Q: What does HISS give for an interfacial In dangling bond backed by two P and one O, with Cl added, in Al2O3 on In-terminated InP(001) (in InP, 0.3 Å from the lower cation-terminated InP(001)/Al2O3 interface (no. 2)) (remark: one site in one model; the defect moves or rebonds away from this site; the site was built around H, so may be tight; a lower structure may be missing; the passivant also bonds to other atoms; not checked against measurements)?
A: The energy released on binding a free Cl atom when E_F lies at the top of the InP valence band is 1.90 eV, the energy gain on capture of a neutral Cl atom from vacuum (Fermi level at the centre of the InP gap, positive if exothermic) is 2.75 eV and the energy released on binding a free Cl atom with the Fermi level at the bottom of the InP conduction band is 3.60 eV.

Q: What does DFT (r2SCAN) give for O-deficient site (V_O) with added Cl close to the a-SiO2/a-InGaZnO4 interface (5.6 Å into the a-SiO2 from interface 1) (remark: one site in one model; not checked against measurements)?
A: The E_bind of Cl (isolated-atom reference, positive = stable against loss of the atom), same charge +1 with and without the atom is 4.84 eV.

Task: estimate the HISS result for the Cl-decorated O vacancy close to the interface of Si4O5N2 on Si(001) (0.3 Å into the a-Si4O5N2 from interface 1) (remark: one site in one model; its depth differs with its charge; not checked against measurements).
Answer: E_bind of Cl (isolated-atom reference, positive = stable against loss of the atom), same charge 0 with and without the atom 2.01 eV and binding energy referenced to a single Cl atom in vacuum (Fermi level midway between the Si VBM and CBM, positive for exothermic binding) 2.01 eV